Calculated properties

compound & space group & case & method & remark & isotropic ⁶³Cu hyperfine coupling a [MHz] \\
\hline
α-quartz SiO2 & P3221 & Cu on Si's site, charge 0, spin 3/2, about C2 symmetry, nucleus: Cu with 4 O at 1.78 to 1.79 Å, part of the defect and with the most spin & PBEsol on HSE06 geometries & transition-metal guests' couplings missed their lab check; much of the isotropic part may be the PAW potential's error; the orbital term is left out, and may be large & -158 \\